Simulation summary

a-InGaZnO₄ at a low density of 5.24 g/cm³, O atom (bonded to 4 In; 3.46 Å from the defect) at an O vacancy (charge 0; the missing O was bonded to 1 In and 2 Zn; nearest metals In at 1.7 Å, Zn at 1.7 Å, Zn at 2.9 Å, Ga at 3.1 Å and Ga at 3.3 Å); LAK on r²SCAN geometries (remark: such values missed their lab check; a learned potential made the glass); quadrupole coupling C_Q of ¹⁷O 1.70 MHz
Hf(MeCp)2Me(OMe) adsorbed on amorphous Si3N4 with 4.3 NH2 and 4.3 NH per nm², coverage 0.43 per nm², intact; r²SCAN+rVV10 (remark: one small patch, and a learned potential made the glass; the surface is metastable, as it has a lower form); net Bader charge on the adsorbate -0.03 e; vacuum level shift on adsorption 0.12 eV
bare (1̄11) surface of monoclinic ZrO₂, etch step *Zr + *OH + HBr(g) → *Zr-Br + H2O(g) (HBr turning OH into H2O; once the site has reacted with 1 HBr), 1.33 nm² cell; rev-vdW-DF2//r²SCAN+rVV10 (remark: not checked against measurements); activation barrier (from the adsorbed state) 0.06 eV; transition-state energy (relative to the separated reactants) -0.30 eV; reverse barrier (from the adsorbed products) 0.39 eV; overall barrier (largest rise from any state to a later one, desorption included) 0.42 eV
Si(100)-(2×1), with one H on each dimer atom, etch step (*Si)2(*SiH)SiH + HCl(g) → (*Si)2SiHCl + *SiH2 (HCl breaking the Si-Si dimer bond; doped with As; As in place of a subsurface Si, two bonds from the site), 1.18 nm² cell; transition-state theory on RPBE//r²SCAN+rVV10 (remark: r2SCAN+rVV10 missed its lab check on barriers; a state is metallic, and so sensitive to the k-mesh; for very heavy doping, and the dopant's effect is uncertain by about 0.1 eV); log10 of the rate of crossing the barrier in s⁻¹ (from the gas at 1 Torr, per free site, 25 °C) -17.6; log10 of the rate of crossing the barrier in s⁻¹ (from the gas at 1 Torr, per free site, 250 °C) -8.3; log10 of the rate of crossing the barrier in s⁻¹ (from the gas at 1 Torr, per free site, 600 °C) -3.2
orthorhombic RhSi (111) (Pnma, orthorhombic), outer planes as cut: Si/Rh/Si2/Rh at depths of 0.0/0.2/0.3/0.4 Å, axes: 5.6 × 3.1 × 6.4 Å; r²SCAN+rVV10//rev-vdW-DF2 (remark: not checked against measurements); surface energy (at mid-range chemical potentials) 2.10 J/m²
monoclinic Ga₂O₃, H in an interstitial position, charge +1, no free-carrier scattering, 1e20 defects/cm³, 300 K, relaxation-time approximation; PBEsol (partly with r²SCAN force constants) + T-matrix and Boltzmann transport (remark: the same calculation in r2SCAN missed its lab check on dopants that give free carriers; the defect's scattering is probably a little low; rough, as an atom is too loosely held to be harmonic); phonon frequency (below which 50% of the heat is carried) 2.1 THz; phonon mean free path (below which 50% of the heat is carried) 62 nm
hydroxylated α-Al₂O₃(0001) with 15.3 bridging OH/nm², reaction O-H* + GaMe3 → O-GaMe2* + CH4 (first ligand exchange), 1.37 nm² cell; r²SCAN+rVV10; length of the new Ga-O bond in the product 1.87 Å
Cl_Co defect 3.8 Å beneath the Si-terminated (111) surface of CoSi₂; rev-vdW-DF2; height of Cl above the clean surface's top atoms -3.51 Å; displacement of Cl from the lattice site 0.27 Å; distance from Cl to the nearest Si 2.60 Å; Bader charge of Cl -0.80 e; largest displacement of a host atom 0.74 Å